Calculated properties

When Ti11Zn9Ga4 [Cmmm] is calculated with r²SCAN, the nearest neighbours (Zn–Ga) is 2.55 Å, the nearest neighbours (Ti–Ti) is 2.73 Å, the nearest neighbours (Ti–Ga) is 2.77 Å and the nearest neighbours (Ti–Zn) is 2.77 Å.
We ran r²SCAN on Mg3NiAg2In3 [P-62m] and found that its absorption of a small sphere in water (400 to 700 nm) is 9.7 μm²/μm³ and its absorption of a small sphere in water (700 to 1350 nm) is 4.3 μm²/μm³.